Computed values

## alpha-quartz SiO2 in P3221, Sn on Si's site, charge -1, spin 1/2, about C1 symmetry, nucleus: O with 1 Si at 1.59 Å and 1 Sn at 2.07 Å, 2.07 Å from the atom with the most spin
PBEsol on HSE06 geometries results
remark: a lower, rearranged state exists
¹⁷O isotropic hyperfine coupling constant: -107 MHz
anisotropic ¹⁷O hyperfine coupling constant b (A∥ = a + 2b): -29.9 MHz
C_Q(¹⁷O): 3.61 MHz
local spin population from Voronoi analysis: 0.190 electrons